DFT results

crystal, case, method, remark, "O K-edge XANES onset shift (same atom, with defect minus without) [eV]", change in oxygen K-edge X-ray absorption centroid energy from that of the same atom without the defect [eV]
InGaZnO4 with an amorphous structure, "O atom (of a hydroxyl; neighbours In at 2.15 Å (which has 6 O), In at 2.25 Å (6 O), In at 2.51 Å (6 O); H at 0.991 Å; 0.99 Å from the defect) at interstitial H (charge +1; as a hydroxyl; nearest metals In at 2.5 Å, In at 2.7 Å, Ga at 2.7 Å, Ga at 2.9 Å and In at 3.1 Å)", r²SCAN with half a core hole, such values missed their lab check; a learned potential made the glass, 2.29, 1.59